## GeSiO4 (space group Pmn21)
PBE results
electron effective mass m*: 0.38 m0